First-principles data

At the PBEsol level, neutral V_As (site 1 of 2) in Ga6P3As2Sb (Cm) (supercell size: 36 atoms) shows a calculated gap between filled and empty levels of 0.000 eV.

According to GAM, a slab model of the (010) surface of YbPd2Si (film thickness ~10 Å) has a work function of 3.74 eV.